At the r2SCAN on PBEsol geometries level, randomly located yttrium vacancy defects (V_Y) in YAl [Cmcm, no. 63] (6.2 per 100 lattice sites, or 12% of the Y sites) (remark: even the perfect host changes shape in PBEsol, so it may not keep this structure; the lattice partly rebuilt itself on relaxing; a cell changed shape, which a film might not allow) shows an estimated relative weight of Y states in the Fermi-level PDOS of 91 % and an estimated relative weight of Al states in the Fermi-level PDOS of 9 %. According to r2SCAN on PBEsol geometries, random substitution of titanium by molybdenum in TiSi₂ [Fddd, no. 70] (6.2 per 100 lattice sites, or 19% of the Ti sites) has an estimated relative weight of Ti states in the Fermi-level PDOS of 66 %, an estimated relative weight of Si states in the Fermi-level PDOS of 16 % and an estimated relative weight of Mo states in the Fermi-level PDOS of 18 %.